First-principles data

Task: estimate the r²SCAN result for H-phase Ti2AlC.
Answer: formation energy -0.79 eV/atom

Task: estimate the r²SCAN result for BaGa(BO3)F2(10-10) (space group P63/m).
Answer: surface formation energy 0.91 J/m²

Task: estimate the r2SCAN+rVV10 result for LiAgCl4 (space group C2/c).
Answer: κ_L along a at 300 K (BTE, r2SCAN) 0.80 W/mK, component of the lattice thermal conductivity tensor along b at 300 K (DFT-r2SCAN, BTE) 1.35 W/mK, lattice contribution to the c-axis thermal conductivity at 300 K from Boltzmann transport theory at the r2SCAN level 1.50 W/mK, r2SCAN BTE mean free path Λ_50 at 50% thermal conductivity accumulation at 300 K 6.7 nm, isotope-pure κ_ph at T = 300 K, averaged over directions (BTE, r2SCAN) 1.15 W/mK and four-phonon contribution to the total scattering rate of heat-carrying phonons at 300 K (BTE, r2SCAN) 13.0 %

Q: What does r2SCAN+rVV10 give for YSc(BO3)2 (space group R-3)?
A: The crystal density is 3.86 g/cc, the E_compound − E_competing phases is 15 meV/atom and the E_coh is 7.18 eV/atom.